Computed values

1. tetragonal Na₂Pd₄CdIn intermetallic (P4/mmm, #123): r2SCAN net magnetic moment 0.00 μB per atom
2. Y5Al2Sb (Cmcm): r2SCAN net magnetic moment 0.00 μB per atom
3. orthorhombic YOBr₃ (Cmc2₁, #36): HSE06 calculated band gap 2.31 eV
4. trigonal RbCd₂Sb₂ (rubidium cadmium antimonide) (P3̄m1, #164): r²SCAN+rVV10 volume 33.5 Å³ per atom